Simulation summary

| crystal | system | theory | remark | PE vs. resting slab + distant projectile [eV] |
|---|---|---|---|---|
| initially bare Si(100), with buckled dimers (p(2×2)), after adding 13.5 F per nm² | one impact of a neutral 25 eV Kr atom, incident along the normal, on a line that passes 0.72 Å from F 1.0 Å above the top and 1.81 Å from Si 0.2 Å below the top, slab at 0 K, at the moment of the greatest force on the projectile | r²SCAN | not checked against measurements; one trajectory, not a mean | 6.53 |